Simulation summary

## calcium wolframate in No. 141
HSE results
calculated minimum direct energy gap: 6.119 eV

## (100) ordered ZnS0.4Te0.6 surface in No. 119, 4.1 Å thin film
HSE12s results
calculated minimum direct energy gap: 2.623 eV